Computed values

compound	system	method	remark	result
bare (111)-oriented copper surface	ordered monolayer of the alkyne C14H26 (R-C≡CH → RCC* + ½ H2, R = dodecyl), molecular coverage 5.21 nm⁻², 2 per periodic cell	r2SCAN+rVV10 on rev-vdW-DF2 geometries	not checked against measurements	grafting energy per molecule from the vapour onto the ungrafted surface (favourable when negative) -1.93 eV; Φ_bare 4.95 eV
bare α-Al2O3(0001)	ordered monolayer of the carboxylic acid C19H38O2 (R-COOH → RCOO* + H*, R = octadecyl, H* on a surface anion), 5.11 molecules per nm², 1 per cell	r2SCAN+rVV10 on rev-vdW-DF2 geometries	not checked against measurements	grafting energy per molecule from the vapour onto the ungrafted surface (favourable when negative) -3.59 eV